Computed values

r2SCAN+rVV10 gives Cs2H2Te (space group C2/c) ((010) in-plane biaxial strain of +2%) a me* of 0.59 m0.

DFT-r2SCAN predicts that geikielite (magnesium titanate) (-1.5% axial strain in the [0001] direction) has a calculated minimum vertical band gap of 4.055 eV. In experiments on unstrained MgTiO3 (geikielite, R-3), the band gap is 3.7 eV.

DFT-PBEsol predicts that Y2WMoSi2C (space group Cm) has an enthalpy of formation of -0.63 eV per atom.

HSEsol predicts that Ti2V3Cu (space group R-3m) has a bulk modulus of 178 GPa.

G0W0+BSE predicts that PF3 (phosphorus trifluoride) (space group Ama2) (+1.5% (100) biaxial strain, out-of-plane dimension fixed) has a binding energy E_bind of the lowest momentum-direct exciton of 2.945 eV, an optical gap (lowest bright exciton) of 7.576 eV and a real part of the complex refractive index at 589 nm with excitonic effects of 1.388.

AM05 gives NbRh2Zn (space group Fm-3m) (remark: doubtful: it includes the strain energy of another functional's geometry) an enthalpy of formation of -0.47 eV per atom.

DFT-r2SCAN predicts that RbPtO6I (space group P312) (lattice parameters set to KPtO6I values) has a bulk modulus of 81 GPa.

DFT-HSE06 predicts that Cs2CdSi (space group Cmcm) has a calculated Eg of 0.51 eV.

DFT-r2SCAN gives double perovskite barium iron molybdate (space group Fm-3m) a volumetric mass density of 6.607 g/cc, a mean NN distance of 2.147 Å, a unit cell dimension a of 8.068 Å and a mean bond length between the Ba site and its 12 nearest neighbours of 2.853 Å. Measurements on it find a = 8.073 Å (double perovskite, polycrystal).

MS-PBEl predicts that Y2Co5P2 (space group P4/mmm) (remark: doubtful: it includes the strain energy of another functional's geometry) has an enthalpy of formation of -0.51 eV per atom.

DFT-r2SCAN gives BaMgCdGa2 (space group F222) (lattice parameters set to BaMgZnGa2 values) a mean NN distance of 2.803 Å and a mean bond length between the Cd site and its 4 nearest neighbours of 2.771 Å.

DFT-PBEsol predicts that LiHTe (space group Pmc21) ((100) in-plane biaxial strain of +0.75%) has a V/N of 22.5 Å³ per atom.

DFT-r2SCAN predicts that orthorhombic tantalum(V) nitride (+1.5% axial strain in the [001] direction) has a directionally averaged hole effective mass (harmonic mean) of 0.551 m0, a ΔE vs. the undeformed cell of 2.840 meV atom⁻¹ and a longitudinal stress in uniaxial tension (+) or compression (−) of 4.861 GPa.

MACE-MPA-0+D3(BJ) (machine-learned potential) predicts that MgSnO2 (space group I4mm) has an elastic constant C44 of 14.66 GPa and a Hill-averaged Poisson ratio of 0.349.

PET-OMat-S (machine-learned potential) predicts that TaPt6Pb (space group Cmmm) (Cmmm configuration) has a bulk modulus of 195 GPa.

DFT-r2SCAN predicts that InGaS3 (space group P61) has a me* of 0.25 m0.

PBEsol+D3(BJ) gives SbGaO2S (space group P4mm) a V/N of 15.2 Å³ per atom.

MS1 gives Mo3CAs (space group Cmcm) (+0.5% biaxial strain in the (001) plane) a calculated Eg of 0.00 eV.

optB88-vdW gives hexagonal La2O3 (space group P-3m1) (+3% shear strain between [1-100] and [0001]) a calculated minimum vertical band gap of 3.945 eV. Experiment gives La2O3 (C-form, Ia-3) an optical gap of 5.6 eV (film, onset of strong absorption, UV absorption edge).

DFT-HSE06 predicts that RaSnF6 (space group R-3) has a unit cell dimension a of 7.651 Å, a cell parameter along the c axis of 7.609 Å, a volumetric mass density of 5.924 g/cc and a mean NN distance of 2.089 Å.

GLLB-SC gives SnZrO3 (space group Amm2) ((010) in-plane biaxial strain of +1%) a me* of 0.42 m0.

TASK gives La4Ru4AlGa (space group C2) ((100) in-plane biaxial strain of +2.4%) an electronic density of states near the Fermi level (within about 0.2 eV) of 0.368 states/eV per atom.

DFT-r2SCAN gives RePd12 (space group Im-3) an electronic density of states near the Fermi level (within about 0.4 eV) of 1.116 states/eV per atom, an arithmetic mean of the Voigt and Reuss shear moduli of 54.64 GPa, an isotropic Young's modulus in the Voigt–Reuss–Hill (VRH) scheme of 148.6 GPa, an elastic constant C11 of 255.9 GPa, an elastic constant C12 of 137.2 GPa and an elastic constant C44 of 51.70 GPa.

DFT-r2SCAN predicts that Zr6CO2 (space group P-31m) has a volumetric mass density of 6.714 g/cc, a mean NN distance of 2.291 Å, a unit cell dimension a of 5.683 Å, a cell parameter along the c axis of 5.230 Å and a mean bond length between the Zr site and its 3 nearest neighbours of 2.302 Å.